First-principles data

Compound & Symmetry & System & Theory & Remark & Result \\
\hline
amorphous Al2O3 with 7.2 OH per nm² & - & N atom (bonded to 2 C and Mo, and to Al of the surface) of intact adsorbed Mo(NtBu)2(NMe2)2, coverage 0.45 per nm² & HSE06 ΔSCF on r2SCAN+rVV10 geometries & not checked against measurements; one small patch, and a learned potential made the glass; the surface is metastable, as it has a lower form; at best metastable, as a reacted form is lower; a bond of the surface opens & ΔBE(N 1s) relative to N bonded to 2 C and Mo in vapor-phase Mo(NtBu)2(NMe2)2 0.97 eV \\
reconstructed bare monoclinic HfO$_2$(001) with 0.9 nm⁻² of O sites then each taken by 2 F & - & recoil ejection of Hf from the surface, outward kick perpendicular to the surface on the Hf atom (5 Hf-O plus 1 Hf-F surface bonds, 1.20 Å below the top atom), 1.06 nm² supercell at 0 K & r²SCAN & not checked against measurements & frozen-geometry removal energy E$_{rem}$ of neutral Hf 24.80 eV \\
α-cristobalite SiO2(101) with 4.9 Si-CH3 per nm² & - & etch step (*O)3Si(CH3) + HF(g) + H2O(g) → (*O)2SiF(CH3) + *OH + H2O(g) (HF breaking the Si-O back bond, with H2O as the proton's relay), 1.63 nm² cell & HSE06-D3(BJ)//r2SCAN+rVV10 & - & calculated E$_g$ of the thin slab before reaction, surface states included 7.36 eV; slab valence band maximum (VBM) including surface states, relative to vacuum, before reaction -8.14 eV; lowest unoccupied orbital energy of the initial slab on the absolute vacuum scale -0.78 eV; calculated E$_g$ (thin slab with surface states, after the step, any gaseous product desorbed) 7.27 eV; vacuum-referenced energy of the slab's highest occupied state after reaction and desorption of any volatile product -8.00 eV; bottom of the slab's unoccupied states relative to vacuum at the end of the step, with any evolved gas removed -0.73 eV \\
amorphous ternary oxide containing indium and gallium in a mole ratio of 1 to 1 & - & nearest metal to an H on metal at an O vacancy holding two H (charge 0) & r2SCAN ΔSCF & not checked against measurements; a learned potential made the glass; some sites include a lasting rearrangement of the glass & In 3d binding energy minus its mean value in the defect-free film (averaged over 7 In sites) -0.03 eV; In 3d binding energy minus its mean value in the defect-free film (minimum over 7 In sites) -0.32 eV; maximum ΔE$_B$(In 3d) over 7 In-occupied sites, referenced to the mean for In in the defect-free film 0.25 eV; 1σ scatter in ΔE$_B$(In 3d) over 7 sites where the atom is In 0.20 eV \\
aqueous cleavage of the Si-C bond of Si(OH)2-CH2 in the ring Si(OH)2CH2(SiH2CH2) (a cluster model of SiC or SiCO) by HF2⁻ & - & 3 additional explicit water molecules, 1 M etchant, associative mechanism & PBE0-D3(BJ)/SMD//B3LYP-D4 & this method missed its lab check & Gibbs free energy of the reactant complex relative to the separated reactants at 25 °C 11.4 kJ/mol; G(TS1) − G(separated reactants) for Si–F formation at 25 °C 61.5 kJ/mol; Gibbs free energy of the intermediate (adduct) relative to the separated reactants at 25 °C 59.1 kJ/mol; G(TS2) − ΣG(isolated reactants) for Si–C breaking with 2 H transfers at 25 °C 80.2 kJ/mol; Gibbs free energy of the product complex relative to the separated reactants at 25 °C -149.7 kJ/mol \\
the reaction WH2Cp2(g) + 4 H2(g) → W(s) + 5 C2H4(g) & - & - & optB88-vdW//rev-vdW-DF2 & this method missed its lab check, putting depositions too far uphill & electronic contribution to the reaction energy -0.57 eV; ΔG at 200 °C with each gas at 1 bar -0.79 eV; ΔG at 300 °C with each gas at 1 bar -0.96 eV; ΔG at 400 °C with each gas at 1 bar -1.12 eV \\
gaseous NiCl2(tmeda)⁺ & - & quartet, cation of: dichloro(tetramethylethylenediamine)nickel & ωB97X-D3(BJ) & a ground state's spin is unsure & Ni–Cl interatomic distance (central atom to ligand) 2.092 angstrom; Ni–N interatomic distance (central atom to ligand) 2.041 angstrom; θ_Cl-Ni-Cl 117 deg; angle subtended at Ni by Cl and N 112 deg; θ_N-Ni-N 89 deg \\
gas-phase dissociative ionization e⁻ + Se(NHMe)(NEtMe) → Se(NHMe) + NEtMe⁺ (rearranged) + 2 e⁻ & - & - & B2GP-PLYP-D3(BJ)//ωB97X-D3(BJ) & not checked against measurements & thermodynamic threshold (T = 0 K) 7.00 eV \\
amorphous SiOCN with 11% H (modelled as Si40O40N18C10H14) & - & reaction Si-O + H2S → Si-SH + H-O of one molecule with one Si-O bond, at one 1.63 Å bond picked for a low transition state, with the attacked Si bonded to 4 O, and the leaving O to 2 Si at an angle of 156° to the bond & r2SCAN+rVV10 & not checked against measurements; the glass is a bond-switching model & E(pre-reaction complex) − E(empty glass) − E(free molecule) -0.56 eV \\
gaseous As(OH)(OiPr)2 & - & name: hydroxydiisopropoxyarsine & B2GP-PLYP-D3(BJ)//ωB97X-D3(BJ) & not checked against measurements & vertical IE 9.74 eV; AIE 8.83 eV; electron affinity (adiabatic, anion in loosely held pieces) 0.40 eV; anion VDE (anion is a weakly bound complex of fragments) 1.67 eV \\
Ti$_5$Si$_3$ & P6$_3$/mcm & vacancy-mediated Ge diffusion, Ge_Ti + V_Ti start, lowest-energy pair with Ge on the Si site, rich limits from the elemental phases or spontaneous vacancy formation, competing phases ignored & r²SCAN & this method missed its lab check; an upper bound; diffusion in real samples may be far faster & activation energy of diffusion with equilibrium vacancies, Ti-rich 4.97 eV; activation energy of diffusion with equilibrium vacancies, Si-rich 3.67 eV \\
interstitial H in amorphous In2O3 (in cells of 150 atoms) & - & 150-atom sample no. 5 & HISS & a learned potential made the glass; not checked against measurements & E$_c$ − E(+1/-1) between the ground-state sites of the two charge states (q = -1: hydride only) -1.15 eV; (+1/-1) charge transition level below the conduction band minimum, between the most stable site of each charge state -0.99 eV \\